Computed values

compound  system  functional  remark  result
gas-phase reaction ScCl3(NH3) → ScCl3 + NH3  -  a collision-limit estimate on ωB97M(2)//PBE0-D3(BJ)  not checked against measurements  log10 k_∞ (s⁻¹), upper bound, 200 °C -0.3; log10 k_∞ (s⁻¹), upper bound, 300 °C 2.7; log10 k_∞ (s⁻¹), upper bound, 400 °C 4.8
Al0.75Sc0.25N (wurtzite), Zn content 2.08% and Hf content 2.08% of cation sites  stress-free, one quasi-random Al34Sc12HfZnN48 cell  r2SCAN+rVV10  this method missed its lab check  high-frequency dielectric constant perpendicular to the c axis 4.89; ε∞ (E ∥ c) 5.11